Computed values

According to vdW-DF3-opt1, the (100) surface of Na5InO4 (#59) (d_slab = 11.0 Å) has a calculated band gap of 1.40 eV.
At the HSE12s level, the (110) surface of RhCoZnAl (#216) (d_slab = 6.2 Å) (remark: doubtful) shows a work function Φ of 4.67 eV.
According to r2SCAN, the (100) surface of VHfTaC3 (#107) (d_slab = 9.4 Å) has an avg. NN distance r_NN of 2.079 Å, a slab thickness between the outermost nuclei of 7.993 Å and a shortest interatomic distance d_min of 1.950 Å.
According to BLYP, the (100) surface of SrRhCoSi2 (#119) (d_slab = 8.0 Å) has a calculated band gap of 0.00 eV.